amorphous InGaZnO4 of low density (5.24 g/cm³), O atom (bonded to 3 In and 1 Zn; 1.90 Å from the defect) at interstitial H (charge -1; as a hydroxyl; nearest metals Zn at 2.5 Å, In at 2.5 Å, In at 2.6 Å, Zn at 2.6 Å and In at 3.6 Å) by r2SCAN (remark: not checked against measurements; a learned potential made the glass; metals trap two of the electrons, and in HSE06 such forms are almost never as stable as charge +1; includes a lasting rearrangement of the glass; without the cell's charged background, about 0.2 eV higher per unit of positive charge; with the core hole its sign may differ) -> initial-state O 1s binding-energy shift (relative to its element's mean in the defect-free film) -0.04 eV, initial-state O 1s binding-energy shift (relative to the same atom without the defect) 0.19 eV